First-principles data

SrO2 (C2) / DFT-r2SCAN / electronic permittivity by r2SCAN: 4.11